DFT (r2SCAN) run on NaBeAsO4 (space group I-4) (remark: without LO-TO splitting) finished: maximum zone-center phonon frequency (no LO-TO splitting) = 894 cm⁻¹
DFT (r2SCAN) run on InGaW6Te6 (space group P-6) finished: V/N = 25.9 Å³ per atom
DFT (r2SCAN) run on Bi₄O₇ (space group P1̄, triclinic), (11̄0)-oriented surface finished: surface energy per unit area = 0.58 J m-2
DFT (r2SCAN) run on CoNi₃GaGe₃ (space group R3, rhombohedral) finished: bulk modulus K = 160 GPa
DFT (r2SCAN) run on ScAl₇O₁₂ (space group Pc, monoclinic) finished: G = 140 GPa, Young modulus = 351 GPa
DFT (r2SCAN) run on MoIr₃ (space group P6₃/mmc, hexagonal), (0001)-oriented surface finished: ΔE_CO* (r2SCAN) = -2.03 eV
r2SCAN+rVV10 run on Ag2HgGeTe3S (space group Cm) finished: crystal density = 6.48 g/cm^3, E_hull (compound itself excluded from the hull) = 37 meV/atom, crystal binding energy relative to isolated atoms = 2.84 eV atom⁻¹
DFT (r2SCAN) run on NaCaMgZrCo₃Si₃ (space group P4/nmm, tetragonal) finished: G = 37 GPa, Young modulus = 88 GPa